formula; space group; theory; unscreened Drude plasma energy [eV]; lowest bare plasma energy over all polarisations [eV]; lowest plasmon energy [eV]; localised surface plasmon Q factor (−ε_1/ε_2) for 633 nm light; absorptance averaged over the solar spectrum in the opaque limit [%]; luminous transmittance T_lum for a 10 nm thin film [%]
iron cobalt germanide (Fe₂CoGe); P4/mmm; DFT-r2SCAN; 6.30; 6.23; 18.42; 0.38; 36; 29